Simulation summary

gaseous Pd(OAc)⁺, singlet, cation of: (acetato)palladium | r²SCAN-D4//ωB97X-D3(BJ) | electronic energy of the triplet state with respect to the singlet state 0.37 eV
gaseous ZrMe3⁻, singlet, anion of: trimethylzirconium | r²SCAN-D4//ωB97X-D3(BJ) | electronic energy of the triplet state with respect to the singlet state 0.22 eV
gaseous MoCp2Cl⁺, singlet, cation of: chlorobis(cyclopentadienyl)molybdenum | PBE0-D3(BJ)//ωB97X-D3(BJ) (remark: a ground state's spin is unsure) | electronic energy of the triplet state with respect to the singlet state -0.03 eV
gaseous Rh(C2H4)⁻, singlet, anion of: (ethylene)rhodium | B2GP-PLYP-D3(BJ)//ωB97X-D3(BJ) | electronic energy of the triplet state with respect to the singlet state 0.14 eV
gaseous IrF2Cl2⁺, singlet, cation of: dichlorodifluoroiridium | ωB97M-V//ωB97X-D3(BJ) (remark: a ground state's spin is unsure) | electronic energy of the triplet state with respect to the singlet state 0.02 eV | singlet → quintet electronic energy change ΔE 0.36 eV
gaseous Hf(MeCp)2Me⁻, singlet, anion of: methylbis(methylcyclopentadienyl)hafnium | ωB97M-V//ωB97X-D3(BJ) | electronic energy of the triplet state with respect to the singlet state 0.34 eV
gaseous IrOI2⁺, singlet, cation of: diiodooxoiridium | B2GP-PLYP-D3(BJ)//ωB97X-D3(BJ) (remark: a ground state's spin is unsure) | electronic energy of the triplet state with respect to the singlet state 0.23 eV
gaseous OsOF⁺, singlet, cation of: fluorooxoosmium | B2GP-PLYP-D3(BJ)//ωB97X-D3(BJ) (remark: a ground state's spin is unsure) | electronic energy of the triplet state with respect to the singlet state 0.19 eV
gaseous Ir(iPr-amd), name: (N,N'-diisopropylacetamidinato)iridium | PBE0-D3(BJ)//ωB97X-D3(BJ) | electronic energy of the triplet state with respect to the singlet state 0.28 eV
gaseous RuO2, name: ruthenium dioxide | PBE0-D3(BJ)//ωB97X-D3(BJ) | electronic energy of the triplet state with respect to the singlet state 0.39 eV
gaseous RhCp(PF3), name: (cyclopentadienyl)(trifluorophosphine)rhodium | B2GP-PLYP-D3(BJ)//ωB97X-D3(BJ) (remark: a ground state's spin is unsure) | electronic energy of the triplet state with respect to the singlet state 0.24 eV
gaseous Pd(O2CH)⁺, singlet, cation of: (formato)palladium | B2GP-PLYP-D3(BJ)//ωB97X-D3(BJ) (remark: spin-contaminated) | electronic energy of the triplet state with respect to the singlet state 0.28 eV
gaseous Ni(NH3), name: amminenickel | ωB97M-V//ωB97X-D3(BJ) (remark: a ground state's spin is unsure; spin-contaminated) | electronic energy of the triplet state with respect to the singlet state 0.13 eV
gaseous Cu(OAc)2⁺, singlet, cation of: bis(acetato)copper | PBE0-D3(BJ)//ωB97X-D3(BJ) | electronic energy of the triplet state with respect to the singlet state 0.77 eV
gaseous Hf(EtCp)(NMe2)2⁻, singlet, anion of: bis(dimethylamido)(ethylcyclopentadienyl)hafnium | B2GP-PLYP-D3(BJ)//ωB97X-D3(BJ) (remark: more diffuse functions might bind the anion more) | electronic energy of the triplet state with respect to the singlet state 0.57 eV
gaseous Ti(OtBu)3⁻, singlet, anion of: tris(tert-butoxo)titanium | ωB97M-V//ωB97X-D3(BJ) | electronic energy of the triplet state with respect to the singlet state 0.29 eV
gaseous Pd(OH)⁻, singlet, anion of: hydroxopalladium | PBE0-D3(BJ)//ωB97X-D3(BJ) | electronic energy of the triplet state with respect to the singlet state 0.37 eV
gaseous MoCp2F⁺, singlet, cation of: bis(cyclopentadienyl)fluoromolybdenum | r²SCAN-D4//ωB97X-D3(BJ) | electronic energy of the triplet state with respect to the singlet state 0.01 eV
gaseous HfFCl, name: chlorofluorohafnium | r²SCAN-D4//ωB97X-D3(BJ) | electronic energy of the triplet state with respect to the singlet state 0.24 eV
gaseous Mo(CO)2(NO)⁻, singlet, anion of: dicarbonyl(nitrosyl)molybdenum | ωB97M-V//ωB97X-D3(BJ) | electronic energy of the triplet state with respect to the singlet state 0.22 eV
gaseous Pt(OAc)⁻, singlet, rearranged, anion of: (acetato)platinum | r²SCAN-D4//ωB97X-D3(BJ) | electronic energy of the triplet state with respect to the singlet state 0.34 eV
gaseous HfCl(NH2), name: amidochlorohafnium | r²SCAN-D4//ωB97X-D3(BJ) (remark: the spin-orbit correction may lower a closed shell slightly too much) | electronic energy of the triplet state with respect to the singlet state 0.28 eV
gaseous Mo(OMe)4, name: tetramethoxomolybdenum | PBE0-D3(BJ)//ωB97X-D3(BJ) (remark: a ground state's spin is unsure) | electronic energy of the triplet state with respect to the singlet state -0.09 eV
gaseous CHCl, name: chloromethylene | r²SCAN-D4//ωB97X-D3(BJ) (remark: a ground state's spin is unsure) | electronic energy of the triplet state with respect to the singlet state -0.01 eV